PBEsol+D3(BJ) predicts that XeF$_{4}$ (space group I4/m) (pressurized to 2 GPa) has a frequency of the lowest Γ-point optical mode (negative values denote imaginary frequencies) of 159.5 cm^-1. DFT (PBEsol) gives Li$_{4}$Ba$_{2}$SrCaP$_{4}$ (space group C2/m) (remark: doubtful) a CBM effective mass of 0.44 mₑ. CHGNet 0.3.0 (machine-learned potential) gives Cs$_{2}$IrF$_{6}$ (space group Fm$\bar{3}$m) (biaxial ε$_{∥}$ = +1%, (111) plane) a strain energy of 0.200 meV per atom and a ⟨σ$_{∥}$⟩ (tension positive) of 0.151 GPa. SCAN gives ThTeF$_{2}$ (space group Pmmn) (remark: doubtful) a CBM effective mass of 2.75 mₑ. WC gives MgSnSe$_{2}$ (space group P4/mmm) a calculated energy band gap of 0.0 eV. hybrid DFT (HSE06) predicts that N-Nb$_{2}$O$_{5}$ (biaxial ε$_{∥}$ = -1.2%, (001) plane) has a CBM effective mass of 0.70 mₑ. As measured, unstrained Nb2O5 (phase not stated) has an electron mass of 3 m_e (density-of-states). EAM (force field) gives Ta$_{3}$W$_{2}$Mo (space group Cmmm) (biaxial ε$_{∥}$ = -1%, (100) plane) a strain energy of 4.313 meV per atom and a ⟨σ$_{∥}$⟩ (tension positive) of -4.193 GPa. LDA+U predicts that GdCoPb$_{5}$ (space group P4/mmm) (using the GdCoIn$_{5}$ cell parameters) has a magnetic moment of 1.0 μB/atom. DFT (PBEsol) gives TiCr$_{2}$VC$_{2}$ (space group P6$_{3}$/mmc) (using the TiCr$_{2}$AlC$_{2}$ cell parameters) a spin polarisation in the vicinity of the Fermi level of 0.66 %. hybrid DFT (HSE06) gives SrB$_{2}$O$_{3}$F$_{2}$ (space group P31m) a calculated energy band gap of 8.9 eV. PET-OMat-S (machine-learned potential) gives TiVN$_{2}$ (space group R$\bar{3}$m) an average volume per atom of 9 A^3/atom. DFT (r2SCAN) predicts that CsRbPtC2 (space group P3m1) has an average volume per atom of 28 A^3/atom.